Calculated properties

r2SCAN+rVV10 predicts that 4-atom Rh nucleus on a Cu(100) substrate (unreacted with the surface) (remark: this method missed its lab check; a larger cell may hold a lower, longer shape) has an energy of the heaped or upright form less the flat-lying form of 2.22 eV.